Simulation summary

## single Ru dopant replacing a host atom 1.5 Å under the W(100) surface
rev-vdW-DF2 results
z(Ru) − z(top atoms of clean surface): -1.41 Å
Ru offset from the lattice site: 0.16 Å
distance from the ruthenium atom to its nearest tungsten neighbor: 2.50 Å
AIM atomic charge q_Ru: -0.64 e
maximum relaxation distance of any host atom: 0.11 Å

## Ru in place of one Cu atom 2.1 Å below the Cu(111) surface
rev-vdW-DF2 results
z(Ru) − z(top atoms of clean surface): -2.02 Å
Ru offset from the lattice site: 0.04 Å
distance from the ruthenium atom to its nearest copper neighbor: 2.54 Å
AIM atomic charge q_Ru: -0.20 e
maximum relaxation distance of any host atom: 0.04 Å

## Ru-substituted NiSi2(111) (Si-terminated, one Si → Ru, site depth 1.4 Å)
rev-vdW-DF2 results
z(Ru) − z(top atoms of clean surface): -1.47 Å
Ru offset from the lattice site: 0.03 Å
distance from the ruthenium atom to its nearest nickel neighbor: 2.51 Å
distance from the ruthenium atom to its nearest silicon neighbor: 2.55 Å
AIM atomic charge q_Ru: -0.45 e
maximum relaxation distance of any host atom: 0.26 Å

## Si/Ti-terminated (131) surface of C54-type TiSi2 containing one Ru-on-Ti point defect 2.8 Å deep, a < b < c setting
rev-vdW-DF2 results
z(Ru) − z(top atoms of clean surface): -2.93 Å
Ru offset from the lattice site: 0.11 Å
distance from the ruthenium atom to its nearest silicon neighbor: 2.51 Å
AIM atomic charge q_Ru: -0.68 e
maximum relaxation distance of any host atom: 0.11 Å

## Co/Si-terminated CoSi(100) with one Co atom 0.9 Å below the surface replaced by Ru
rev-vdW-DF2 results
z(Ru) − z(top atoms of clean surface): -0.78 Å
Ru offset from the lattice site: 0.08 Å
distance from the ruthenium atom to its nearest silicon neighbor: 2.38 Å
distance from the ruthenium atom to its nearest cobalt neighbor: 2.73 Å
AIM atomic charge q_Ru: -0.88 e
maximum relaxation distance of any host atom: 0.10 Å

## single Ru-for-Sc substitution 2.6 Å under the mixed Al–Sc termination of Al3Sc(111)
rev-vdW-DF2 results
z(Ru) − z(top atoms of clean surface): -2.98 Å
Ru offset from the lattice site: 0.39 Å
distance from the ruthenium atom to its nearest aluminum neighbor: 2.55 Å
AIM atomic charge q_Ru: -2.29 e
maximum relaxation distance of any host atom: 0.22 Å

## Ru in place of one Si atom 4.5 Å below the Si-terminated hexagonal MoSi2(10-11) surface
rev-vdW-DF2 results
z(Ru) − z(top atoms of clean surface): -4.53 Å
Ru offset from the lattice site: 0.02 Å
distance from the ruthenium atom to its nearest silicon neighbor: 2.50 Å
distance from the ruthenium atom to its nearest molybdenum neighbor: 2.64 Å
AIM atomic charge q_Ru: -0.58 e
maximum relaxation distance of any host atom: 0.08 Å

## Ru in place of one Si atom 2.1 Å below the Ru/Si-terminated CsCl-type RuSi(110) surface
rev-vdW-DF2 results
z(Ru) − z(top atoms of clean surface): -2.04 Å
Ru offset from the lattice site: 0.06 Å
interatomic distance between Ru and the closest other Ru: 2.51 Å
distance from the ruthenium atom to its nearest silicon neighbor: 2.80 Å
AIM atomic charge q_Ru: 0.04 e
maximum relaxation distance of any host atom: 0.14 Å

## single Ru dopant replacing a host atom 1.8 Å under the Rh(100) surface
rev-vdW-DF2 results
z(Ru) − z(top atoms of clean surface): -1.81 Å
Ru offset from the lattice site: 0.02 Å
distance from the ruthenium atom to its nearest rhodium neighbor: 2.62 Å
AIM atomic charge q_Ru: 0.27 e
maximum relaxation distance of any host atom: 0.01 Å

## Ru in place of one Ni atom 4.0 Å below the Ni/Si-terminated NiSi(111) surface, axes b < a < c
rev-vdW-DF2 results
z(Ru) − z(top atoms of clean surface): -3.92 Å
Ru offset from the lattice site: 0.06 Å
distance from the ruthenium atom to its nearest silicon neighbor: 2.33 Å
distance from the ruthenium atom to its nearest nickel neighbor: 2.72 Å
AIM atomic charge q_Ru: -1.03 e
maximum relaxation distance of any host atom: 0.11 Å

## Ru-substituted ZrSi2(021) (Si-terminated, one Si → Ru, site depth 0.4 Å), axes c < a < b, Ru relaxes off the site
rev-vdW-DF2 results
z(Ru) − z(top atoms of clean surface): -2.22 Å
Ru offset from the lattice site: 1.81 Å
distance from the ruthenium atom to its nearest silicon neighbor: 2.27 Å
AIM atomic charge q_Ru: -1.67 e
maximum relaxation distance of any host atom: 0.36 Å